First-principles data

Q: What does HSE06@PBE give for ordered Ge0.25Si0.75O2 (P312, No. 149) (P312-ordered, unlike-pair fraction 50%)?
A: The theoretical band gap is 6.52 eV.

Q: What does PET-OMAD-S (machine-learned potential) give for GeSn2C2 (R3m, No. 160) (remark: without LO-TO splitting)?
A: The top optical phonon is 766 cm-1.

Q: What does r2SCAN+D4 give for ordered Ga0.5Al0.5Sb (R3m, No. 160)?
A: The elastic constant C33 is 113.6 GPa, the elastic constant C44 is 29.93 GPa, the Poisson's ratio (Hill average) is 0.250, the Vickers hardness (empirical estimate) is 5.102 GPa, the longitudinal speed of sound in a polycrystal is 4.548 km/s and the transverse speed of sound in a polycrystal is 2.626 km/s.
Experimentally, Ga0.5Al0.5Sb (alloy, F-43m) has a Knoop hardness of 335 kgf/mm² (polycrystal).

Q: What does DFT-PBEsol give for AuAgO (Cmme, No. 67)?
A: The lattice constant a is 6.359 Å, the lattice constant b is 7.606 Å, the lattice constant c is 4.244 Å, the density is 10.38 g/cm³, the mean distance to the nearest neighbour is 2.034 Å and the shortest distance from Au to its first shell of neighbours is 1.996 Å.

Q: What does SevenNet-l3i5+D3(BJ) (machine-learned potential) give for HfSnSSe3 (P3m1)?
A: The lowest optical phonon at the zone centre (negative if imaginary) is 23.20 cm⁻¹.

Q: What does HSE03 give for MgZnSn2O6 (R3)?
A: The theoretical smallest direct gap is 3.424 eV.

Task: estimate the DFT-HSE06 result for TiSnBa2O6 (P4/mmm, No. 123) (under 4 GPa pressure).
Answer: theoretical band gap 3.20 eV

Q: What does PW91 give for NbZrHfN3 (Imm2, No. 44)?
A: The density of states within about 0.2 eV of the Fermi level is 0.331 states/eV per atom.

Q: What does DFT-PBEsol give for tetragonal ZrOS (P4/nmm) (+3% uniaxial strain along [110])?
A: The theoretical band gap is 0.69 eV.

Task: estimate the DFT (LDA) result for Ag5InSbO6 (P312).
Answer: energy of formation -0.91 eV/atom

Task: estimate the PBEsol+SOC result for SnNiCoSi (P4mm, No. 99) (biaxially strained by -1% in the (001) plane) (remark: doubtful).
Answer: density of states within about 0.2 eV of the Fermi level 0.530 states/eV per atom

Task: estimate the revPBE result for chalcopyrite magnesium silicon nitride (+1% uniaxial deformation along [001]) (remark: doubtful: the differences between the cells may be largely numerical noise or rounding).
Answer: mean electron mass 0.42 m_e

Q: What does DFT-PBEsol give for Cs2SrSnCl6 (P4/mmm)?
A: The mean electron mass is 0.26 m_e.

Task: estimate the DFT-PBE result for TaAlCa2O6 (P4/mmm, No. 123).
Answer: hole mass (harmonic mean over directions) 1.206 m_e

Task: estimate the DFT-PBEsol result for InSc2YN4 (Pmm2, No. 25) (biaxially strained by +2% in the (001) plane).
Answer: mean electron mass 0.26 m_e

Q: What does HSE06@PBE give for ordered Sn0.25Ge0.25Si0.5O2 (Pm, No. 6) ((001) biaxial strain, ε∥ = +1.5%, ε⊥ = 0)?
A: The theoretical smallest direct gap is 3.831 eV.